crystal & system & functional & remark & Zn 2p3/2 core ionization energy (relative to the vacuum level of the surface with no adsorbate, calibrated using one experimental peak) [eV] \\
\hline
ZnO(10$\bar{1}$0) (wurtzite), fluorinated, 11.9 F per square nanometre & surface Zn atom (bonded to 2 F and 2 O, and to F of the adsorbate; 1.3 Å below the adsorbate-free surface's top heavy atom) beside reacted XeF2 (split into FXe (on O) and F (on Zn)), adsorbed at a surface density of 0.75 × 10¹⁴ per cm² & PBEsol ΔSCF on r²SCAN+rVV10 geometries & its lab check passed, but had no case like this; the surface is metastable, as it has a lower form; its calibration, in a metal, may not carry over; other products may be lower & 1028.25 \\